DFT results

At the HSE06 level, W_Ga near the a-SiO2/a-InGaZnO4 interface (model 2) (6.8 Å into the amorphous InGaZnO4 from interface 1) (remark: one site in one model; shallow levels aren't counted; includes a wider rearrangement of the stack) shows an equilibrium charge state over the entire bandgap of amorphous InGaZnO4 of 3 e. At the HISS level, interstitial H near the interface of amorphous HfO2 on amorphous InGaZnO4 (0.5 Å into the amorphous HfO2 from interface 1, bonded to 1 O at charge +1, bonded to 1 In + 1 Zn at charge -1) (remark: one site in one model; shallow levels aren't counted) shows an equilibrium charge state over the entire bandgap of amorphous InGaZnO4 of 1 e.